First-principles data

La8Ni3CoO16 [No. 10], interstitial O; r2SCAN+U; ΔV on adding one O atom 10.7 Å^3; net cell magnetic moment change ΔM for one added O atom 0.00 μB; abs(ΔV) for one added O atom 10.7 Å^3
Sr2Fe2O5 [Ima2], interstitial O; r2SCAN+U; ΔV on adding one O atom -6.7 Å^3; net cell magnetic moment change ΔM for one added O atom 1.7 μB; abs(ΔV) for one added O atom 6.7 Å^3